First-principles data

ScPt4Al3 (R-3m), (11-20) surface, 10.7 Å film / HSE12s (remark: doubtful: it includes the strain energy of another functional's geometry) / surface energy σ: 1.60 J/m^2